1. BaIn2V4O12 (I-4): r2SCAN net moment 0.00 μB/atom
2. Mn2CoPdNi4 (Pmmm): PBEsol net moment 1.18 μB/atom